Computed values

A magnesium–vacancy defect pair (Mg_Ga–V_Ga) in beta-gallia (first Ga site 4-coordinate by O, mean 1.84 Å, second Ga site 6-coordinate by O, mean 2.00 Å, spin-only moments 2 μB (charge -2) and 1 μB (charge -3), charge -2 in a higher-lying local minimum) was studied in DD-r2SCAN (remark: the pair isn't bound at some charges; an unsure charge correction; its two charges lie on unlike sites), where its (2-/3-) CTL above the VBM equals 2.60 eV and its (2-/3-) CTL below the CBM equals 2.94 eV.

The etch step Cl2(g) → Cl (on its neighbour Ge) + Cl (on the site's own Ge), with the surface's Ge-Ge (the named bond) parted (the first reaction of Cl2 near the Ge-Ge chain bond of (*Ge)(*GeF)GeF2; once the site has reacted with 1 F2) on Ge(110) capped by a monolayer of F, one on each topmost Ge (surface unit cell of 1.36 nm²) was studied in HSE06-D3(BJ)//r2SCAN+rVV10 (remark: r2SCAN+rVV10 missed its lab check on barriers; another bond may react more easily), where its activation energy from the adsorbed state equals 0.67 eV, its ETS relative to the separated reactants equals 0.37 eV, its activation barrier in the reverse direction equals 2.66 eV and its overall activation energy, taken as the largest climb from any state to a later one equals 0.67 eV.

An O atom (bonded to 4 In; 3.93 Å from the defect) at interstitial H (charge -1; as a hydroxyl; nearest metals Ga at 2.6 Å, In at 2.7 Å, In at 2.7 Å, In at 2.8 Å and Ga at 3.0 Å) in amorphous In-Ga oxide (In:Ga = 2:1) was studied in DFT-r2SCAN (remark: such values missed their lab check; a learned potential made the glass; it may ionize in a larger cell; metals trap two of the electrons, and in HSE06 such forms are almost never as stable as charge +1), where its NQCC C_Q for ¹⁷O equals 1.64 MHz and its asymmetry parameter η of the electric field gradient tensor equals 0.64.

The band of the in-plane vibration of H bonded to three Ru (the lower in wavenumber of 2 such; one mode per cell) at the reacting site before the step Me* + H* → CH4 (earlier: CH4 dissociates at a bond to H) on pristine Ru(0001) slab (1.0 nm² supercell) was studied in rev-vdW-DF2 (remark: not checked against measurements), where its infrared intensity per cell for polarization perpendicular to the surface equals 0.2 km/mol.

a van der Waals bilayer of WSSe in AbA BcB registry with the Se sides of its two Se-W-S layers facing each other (strain: -4% biaxial, stacking order: bottom → top, anions: uppercase) was studied in r2SCAN+rVV10 (remark: not checked against measurements), where its electron transfer from the bottom layer to the top layer equals 0.58 ×10¹² cm⁻².

Within rev-vdW-DF2//r2SCAN+rVV10, the etch step (*C)2(*CH)CH + HCl(g) → (*C)2(*CH)CCl + H2(g) (HCl replacing H) on (2×1)-reconstructed diamond(100) surface, each dimer carbon bonded to a single H (1.01 nm² supercell) (remark: not checked against measurements) is found to have a binding energy of the reactant to the surface (negative if bound) of -0.13 eV, an energy of reaction for infinitely separated reactants and products of 0.50 eV, a ΔE (separated reactants → adsorbed products) of 0.45 eV and a desorption energy E_des of the volatile product of 0.05 eV.

Within DFT-HSE06, interstitial H near the interface of GeO2 on Ge(110) (7.7 Å into the Ge from interface 1, bonded to 2 Ge at charge +1, bonded to 1 Ge at charge -1) (remark: one site in one model; its depth differs with its charge; this method missed its lab check) is found to have an effective correlation energy U (negative for negative-U behavior), charge state 0 of -0.64 eV.

Within rev-vdW-DF2, the H adatom on Si-terminated tetragonal WSi2(112) at an initial O coverage of 7.2 nm⁻² (1.24 nm² surface supercell) (remark: the surface itself rearranges; the layer rearranges into a lower form than its reference; the search may have missed a lower arrangement of the layer; may include a further rebuilding of the surface) is found to have a smallest bond length between H of the adsorbate and Si of the surface of 1.50 Å.

The reaction La-O-H* + Sn(NMe2)4 → La-O-Sn(NMe2)3* + HNMe2 (next cycle's ligand exchange; following O-H* + LaCp3 → O-La(C5H5)2* + CpH and then O-La(C5H5)2* + H2O → O-La(C5H5)(OH)* + CpH and then O-La(C5H5)(OH)* + H2O → O-La(OH)2* + CpH; the grafted La is bonded to two O and two OH of the surface) on α-cristobalite SiO2(101) surface with 4.9 single silanol groups/nm² (1.63 nm² surface cell) was studied in HSE06-D3(BJ)//r2SCAN+rVV10 (remark: r2SCAN+rVV10 missed its lab check on barriers; the reference surface relaxed to a lower form; the starting fragment isn't quite the equation's), where its activation energy from the adsorbed state equals 0.12 eV, its energy of the transition state with respect to the infinitely separated reactants equals -1.67 eV, its reverse activation energy relative to the adsorbed products equals 0.39 eV and its overall energy barrier including desorption (largest rise from any state to a subsequent one) equals 0.78 eV.

Within DFT-PBEsol, a single Al adatom on Mo(110) under 1.5% of biaxial compression (remark: not checked against measurements) is found to have a ΔE_hop, easy direction of 0.461 eV.

A freestanding [100]-oriented nanowire, 0.47 nm in diameter, of tetragonal Al3Os2 (I4/mmm) (periodic Al2Os2 cell of 4 atoms, current parallel to the wire, at 300 K) was studied in DFT-r2SCAN (remark: not checked against measurements; the relaxation wasn't fully converged; magnetic here, unlike the bulk, perhaps spuriously), where its ballistic-limit conductance (chemical potential shift Δμ = -0.2 eV) equals 3.38 G₀, its ballistic-limit conductance (chemical potential shift Δμ = -0.1 eV) equals 3.20 G₀, its ballistic-limit conductance (chemical potential shift Δμ = +0.1 eV) equals 3.49 G₀ and its ballistic-limit conductance (chemical potential shift Δμ = +0.2 eV) equals 3.57 G₀.

Within harmonic transition-state theory on rev-vdW-DF2, the reaction Al(C2H5)(Cp)* → Al(C2H5)* + (Cp)* on Al/Cu-terminated η2-CuAl(001) (axes b < c < a) (remark: this method missed its lab check on barriers) is found to have a log10(k1/s⁻¹), forward step, T = 200 °C of 12.0, a log10(k1/s⁻¹), forward step, T = 300 °C of 12.1, a log10(k1/s⁻¹), forward step, T = 400 °C of 12.2 and a log10 of the backward rate constant in site⁻¹ s⁻¹ at 300 °C and unit coverages of 7.8.

A hafnium–phosphorus defect pair (Hf_Ge–P_Ge) in α-quartz germanium oxide (charge +1, C1 symmetry, local vibrational mode: the 8th highest of 9, in a phonon gap) was studied in DFT-r2SCAN, where its modal KE fraction (O neighbour, 1.52 Å from defect P) equals 0.29, its kinetic energy distribution (KED) fraction for the more strongly contributing of 2 O atoms located 1.55 Å from the defect P equals 0.19, its KE(O)/KE(mode) for O at 1.55 Å from defect P (lower ratio of 2 such atoms) equals 0.15, its proportion of the vibrational mode's kinetic energy localised on the phosphorus of the defect equals 0.11, its modal KE fraction (O neighbour, 1.53 Å from defect P) equals 0.11 and its squared amplitude of the normalized mass-weighted eigenvector on a Hf atom close to the defect equals 0.04.

Within HSE06 on r2SCAN geometries, interstitial O at the core of the 90° Shockley partial dislocation with C core atoms in cubic carborundum (SiC) (F-43m) (Burgers vector 1/6⟨112⟩, line along ⟨110⟩, glide plane (111), core structure: glide set, with the double-period reconstruction, one defect per 12.3 Å of line) (remark: the same calculation in r2SCAN missed its lab check in Si; the core shifts or is rebuilt, so it depends on the defects' spacing) is found to have an Eb to the dislocation (Eb > 0 attractive), EF − E_VBM = 0.55 eV of 5.75 eV and an Eb to the dislocation (Eb > 0 attractive), EF − E_VBM = 2.23 eV of 3.08 eV.

an excess nitrogen atom in a-Ti35Si22N43 (zero-point energy omitted, average of the model structures) was studied in RPBE on rescaled r2SCAN geometries (remark: not checked against measurements; exchange with the host's own atoms wasn't searched, and may be easier; for H in metallic glasses such barriers are mostly above the measured ones; a learned potential made the glass), where its Ea,perm (per atom, vs. N2 gas) equals 0.87 eV.

A metal with a share of the trapped electrons at an O vacancy holding one H (charge -1; with two electrons trapped on metals) in amorphous Ga-Zn oxide (Ga:Zn = 1:5) was studied in LAK on r2SCAN geometries (remark: such values missed their lab check; a learned potential made the glass; some sites may ionize in a larger cell; most sites are probably less stable than at charge +1), where its arithmetic mean of the unsigned ⁷¹Ga quadrupole couplings C_Q (eQV_zz/h) at 14 such gallium sites equals 24.2 MHz, its lowest gallium-71 quadrupolar coupling magnitude C_Q across 14 sites where the atom is gallium equals 12.9 MHz, its highest gallium-71 quadrupolar coupling magnitude C_Q across 14 sites where the atom is gallium equals 36.4 MHz and its 1σ scatter in the magnitude of C_Q(⁷¹Ga) over 14 sites occupied by Ga equals 6.1 MHz.